Simulation summary

F substituting for Se in free-standing monolayer 2H-WSe₂ was studied in r2SCAN+rVV10 (remark: not checked against measurements), where its uncharged-defect formation energy (μ from F₂ gas and solid Se) equals -0.54 eV.
the Re-on-Mo substitutional defect in unsupported monolayer 2H-MoS₂ subjected to 2% equibiaxial compression was studied in rev-vdW-DF2 (remark: a lower bound, as the guest's own compounds aren't counted; not checked against measurements), where its E_form (neutral, Mo-rich, hcp Re reservoir) equals 1.94 eV and its E_form (neutral, S-rich, hcp Re reservoir) equals -0.70 eV.